Ba3 Fe2 S6 (I4/mmm) was studied in PET-OMat-S (machine-learned potential) (remark: not the ground state), where its lowest optical phonon at the zone centre (negative if imaginary) equals 38.03 cm⁻¹.
Ca2 Co1 Ni1 P4 Pt2 (C222) was studied in DFT (PBEsol), where its lowest optical phonon at the zone centre (negative if imaginary) equals 80.73 cm⁻¹.
MgAuIn (F-43m) was studied in SevenNet-l3i5 (machine-learned potential), where its lowest optical phonon at the zone centre (negative if imaginary) equals 110.1 cm⁻¹.
Within EAM (force field), Mo1 Ni1 Ti2 (P4/mmm) is found to have a lowest optical phonon at the zone centre (negative if imaginary) of 151.3 cm⁻¹.